HSE06 gives Na4CdAs2 [R-3m] a volume of 28.7 Å³ per atom.